DFT results

Calculations on PbSi3Ge4 (#6) with PET-MAD-S 1.6 (machine-learned potential) yield a softest optical mode frequency at q = 0 (negative if unstable) of 32.85 cm-1.